Computed values

1. hydroxylated wurtzite ZnO(0001), with 5.6 bridging OH per nm², surface Zn atom (bonded to 3 O, and to O of the adsorbate; 1.3 Å below the adsorbate-free surface's top heavy atom; Zn-O 1.96 to 2.00 Å, Zn-adsorbate O 1.93 Å) beside intact adsorbed acetic acid, coverage 0.92 per nm²: HSE06 ΔSCF on r²SCAN+rVV10 geometries (remark: the slab has an unscreened polarization field; the slab's own field lowers the top's lines by roughly 0.2 eV against the substrate's; its calibration, in a metal, may not carry over; at best metastable, as a reacted form is lower; a bond of the surface opens) EB(Zn 2p3/2) (adsorbate-free surface E_vac = 0, calibrated to one experimental line) 1023.90 eV
2. amorphous Si3N4 surface with 4.3 NH2 nm⁻² and 4.3 NH nm⁻², (1-ethyl-1,4-cyclohexadiene)(ethylbenzene)ruthenium adsorbed on a full inhibitor layer of acetylacetone (enol) (bound by Hacac + NH2* → C5H7O2* + NH3; 3.4 per nm²), less one molecule per cell,, surface cell area 1.16 nm²: optB88-vdW//r²SCAN+rVV10 (remark: not checked against measurements; one patch of a glass that a learned potential made; the slab has a lower form) adsorption energy of the intact molecule, negative when bound -1.12 eV
3. H3PO4 attack on SiF3-OB(OH)3⁻, a cluster representing borosilicate glass, with Si–O bond breaking in aqueous medium, 3 added explicit waters, c(etchant) = 1 mol/L, along the associative path: PBE0-D3(BJ)/SMD//B3LYP-D4 (remark: this method missed its lab check) Gibbs free energy change for forming the third intermediate (adduct) from the isolated reactants at 25 °C -6.2 kJ/mol, ΔG(INT4) vs. separated reactants (adduct, 25 °C) 14.7 kJ/mol, Gibbs free energy of the fifth transition state (Si–O bond cleavage) relative to the separated reactants at 25 °C 18.0 kJ/mol, G(product complex) − G(separated reactants) at 25 °C -7.5 kJ/mol
4. vanadium disilicide [No. 180], (11-22) face, outer planes as cut: VSi2/Si/VSi/VSi2 at depths of 0.0/1.2/1.3/1.6 Å: optB88-vdW//rev-vdW-DF2 (remark: not checked against measurements) surface energy 2.31 J m⁻²
5. InGaZnO4 in the amorphous phase, In atom (bonded to 5 O and 1 H; to 5 O without the defect; 1.92 Å from the defect) at an O vacancy holding one H (charge +1; as H on metal; the missing O was bonded to 1 In, 1 Ga and 1 Zn; nearest metals In at 1.9 Å, Ga at 2.3 Å, Zn at 2.4 Å, In at 2.8 Å and In at 3.4 Å): HSE06 on r²SCAN geometries (remark: such values missed their lab check, which had only other elements; a learned potential made the glass) ¹¹⁵In quadrupolar coupling constant C_Q -78 MHz
6. the gas-phase dissociation InMe(OH2) → In(OH2) + CH3: B2GP-PLYP-D3(BJ)//ωB97X-D3(BJ) (remark: not checked against measurements) bond cleavage energy at 0 K 2.27 eV
7. amorphous HfO2 with 6.7×10¹⁴ OH/cm², tetrakis(dimethylamido)hafnium adsorbed on a full inhibitor layer of 1,2,4-triazole (bound by triazole + OH* → C2H2N3* + H2O; 4.2 per nm²), less one molecule per cell,, lateral cell area 1.19 nm², under 10 Pa of gas: transition-state theory on r²SCAN+rVV10 (remark: not checked against measurements; one patch of a glass that a learned potential made; with estimated vibrations) log10 of the equilibrium fractional coverage by the intact molecule at 250 °C, ignoring reactions -10.7
8. first transition state in the aqueous cleavage of the Si-Si bond of Si(OH)3-SiH2BH3⁻ (a cluster model of boron-doped silicon) by F⁻, 3 further explicit waters, etchant at 1 mol/L, associative path; at this point: Si-F forms: B3LYP-D4/C-PCM (remark: continuum solvation is poor at so high a charge) Si–Si distance to the leaving group 2.344 Å, absolute value of the imaginary frequency 144 cm⁻¹, forming Si–F bond distance 2.258 Å, forming bond–leaving group bond angle 85 degrees